{"formula": "Mg4Au2Sn", "sg": "R-3m, rhombohedral", "case": "lead at the tin position, substituted fraction x = 1/4", "xc": "PBEsol+D3(BJ)", "density of states within about 0.4 eV of the Fermi level [states/eV per atom]": 0.335}